Calculations on a surface Cu atom (bonded to 9 Cu, and to O of the adsorbate; 0.1 Å above the adsorbate-free surface's top heavy atom) beside intact adsorbed HCOOH on clean Cu(111) (θ = 1.14 nm⁻²) with r²SCAN on r²SCAN+rVV10 geometries yield an atoms-in-molecules (AIM) charge on Cu in the ground state of 0.17 e and a Bader charge of Cu with the core hole (hole charge included) of 0.67 e.